Calculated properties

PET-OMat-S (machine-learned potential) gives monoclinic Fe$_{2}$Pt$_{2}$CuNi$_{2}$ (space group C2/m) a lowest zone-centre optic mode frequency (negative when imaginary) of 102.9 cm-1.